crystal & space group & theory & net magnetic moment μ [Bohr magnetons per atom] \\
\hline
Cs6Fe2O5 & C2/m & r²SCAN & 0.00 \\
Cs$_2$KLiBr$_4$ & P2$_1$2$_1$2, No. 18 & r2SCAN+rVV10 & 0.00 \\
BHF$_2$ & P3$_1$21, No. 152 & optB86b-vdW & 0.00 \\
Ba2AlUO6 & Fm-3m & r²SCAN & 0.00 \\
Cu$_2$WO$_4$ & P2/c, No. 13 & r2SCAN+rVV10 & 0.00 \\
Bi$_2$CoFeO$_6$ & Cm, No. 8 & r2SCAN+U & 0.00 \\
Ca3MgN & P21/m & r²SCAN & 0.00 \\
HgBF$_4$ & P3m1, No. 156 & r²SCAN & 0.00 \\
K$_2$SiSe$_3$ & C2/m, No. 12 & r2SCAN+rVV10 & 0.00 \\
Ti$_3$Sn & Fm$\bar{3}$m, No. 225 & r²SCAN & 0.48 \\
Ta$_5$C$_4$ & P$\bar{3}$m1, No. 164 & r2SCAN+rVV10 & 0.00 \\
Cs$_2$CoVF$_6$ & Pmma, No. 51 & r2SCAN+U & 0.00 \\
LiAs$_3$Se$_5$ & P$\bar{1}$, No. 2 & r²SCAN & 0.00 \\
Ni2Fe(CN)6 & P-31m & r²SCAN & 0.27 \\
spinel CdFe$_2$O$_4$ & - & r2SCAN+rVV10 & 0.00 \\
CsC7P & C2/m & r2SCAN+rVV10 & 0.00 \\